{"compound": "ZnCuGe", "space_group": "F-43m", "system": "on the lattice of AuZnGe", "method": "r2SCAN", "minimum optical phonon frequency ω_min at the Γ point (imaginary modes negative) [cm^-1]": 79.78, "electron-phonon coupling strength λ": 0.937, "electron MFP at room temperature [nm]": 5.342}
{"compound": "Li2W3", "space_group": "I4/mmm", "method": "PBEsol", "DOS within ~0.4 eV of EF [states/eV per atom]": 0.827, "ω_max(Γ) of the simulation cell [cm^-1]": 441.6}